Computed values

Rh5HfSc2Si2 (P4/mbm, No. 127) by r²SCAN → heat of formation -1.1 eV atom⁻¹
OsBa3O6 (P-1, No. 2) by r²SCAN → closest Os–O contact distance 1.91 Å, closest Ba–O contact distance 2.55 Å
Pt3La2 (Cmce, No. 64) by r²SCAN → density of states at the Fermi level 0.45 per eV per atom
Hg2CuBSe4 (I-4, No. 82) by r²SCAN → 11 component of the elastic stiffness tensor in Voigt notation 92.9 GPa, 12 component of the elastic stiffness tensor in Voigt notation 56.7 GPa, 13 component of the elastic stiffness tensor in Voigt notation 56.1 GPa, 33 component of the elastic stiffness tensor in Voigt notation 78.9 GPa, 44 component of the elastic stiffness tensor in Voigt notation 33.4 GPa, 66 component of the elastic stiffness tensor in Voigt notation 33.1 GPa
SnHgPo (P4/nmm, No. 129) by r2SCAN+rVV10 → ρ × λ (worst axis) 101 ×10⁻¹⁶ Ω m²
ZnLiNaP2O7 (C2221, No. 20) by r²SCAN → principal component of the electric field gradient at the sodium site 1.40 ×10²¹ V/m², η of the EFG at Na 0.63, magnitude of CQ(Na) 3.53 MHz, highest Na NQR frequency 1.88 MHz, principal component of the electric field gradient at the lithium site 0.096 ×10²¹ V/m², η of the EFG at Li 0.14
Cu3AsSeS3 (Cm, No. 8) by HSE06 → calculated energy gap 0.4 eV
Sb2Te2O7 (C2/m, No. 12) by r2SCAN+rVV10 → energy offset between the first and second valence bands 0.67 eV